SiGe in I-4m2, No. 119 was studied in r2SCAN, where its N(E) within ~0.2 eV of E_F equals 0.336 states/eV per atom and its ⟨v_F⟩ equals 13.66 10⁵ m/s.
Within MS1, In2Al2NAs3 in Pmm2, No. 25 is found to have an average volume per atom of 21.8 A^3/atom.
Within PBEsol, AgCuCoSn in Pmmm, No. 47 (applied [010]–[100] shear of +1.5%) (remark: without LO-TO splitting) is found to have a highest optical phonon frequency at Γ of 220 cm⁻¹.
Within OFR2, K2TeAt6 in I4/m, No. 87 is found to have an orientationally averaged effective hole mass (harmonic average) of 0.671 mₑ.